Simulation summary

Mg<sub>3</sub>Au<sub>5</sub> in Cmmm
functional: r2SCAN
optical reflectivity R at 450 nm: 75 %
optical reflectivity R at 550 nm: 81 %
optical reflectivity R at 633 nm: 81 %
optical reflectivity R at 650 nm: 81 %